When an In atom (bonded to 5 O; 3.04 Å from the defect) at interstitial H (charge -1; as a hydroxyl; nearest metals Ga at 2.3 Å, Zn at 2.4 Å, In at 2.6 Å, Zn at 2.9 Å and In at 3.0 Å) in amorphous InGaZnO4 with a low mass density of 4.75 g cm⁻³ is calculated with r2SCAN meta-GGA (remark: such values missed their lab check, which had only other elements; a learned potential made the glass; metals trap two of the electrons, and in HSE06 such forms are almost never as stable as charge +1), the quadrupole coupling C_Q of ¹¹⁵In is -145 MHz and the field-gradient asymmetry η is 0.30.